Simulation summary

According to DFT-r2SCAN, Rb2Li2SrF7 [C2/m] has a formation energy of -3.1 eV atom⁻¹.
According to DFT-r2SCAN, Ta2MoFe [Fm-3m] has a formation energy of -0.1 eV atom⁻¹.